Calculated properties

Formula; Symmetry; Theory; Result
C16H18ClN3O2; P-1; r2SCAN+rVV10; "per-atom electron population of the occupied N(2p) states 3.2; centre of gravity of the occupied N 2p states with respect to the top of the valence band -5.60 eV; per-atom electron population of the occupied Cl(3p) states 5.7; centre of gravity of the occupied Cl 3p states with respect to the top of the valence band -1.73 eV"
Fe10OF19; P1; r2SCAN+U; "per-atom electron population of the occupied Fe(3d) states 6.1; centre of gravity of the occupied Fe 3d states with respect to the top of the valence band -3.68 eV; per-atom electron population of the occupied O(2p) states 5.2; centre of gravity of the occupied O 2p states with respect to the top of the valence band -3.23 eV; per-atom electron population of the occupied F(2p) states 5.7; centre of gravity of the occupied F 2p states with respect to the top of the valence band -5.65 eV"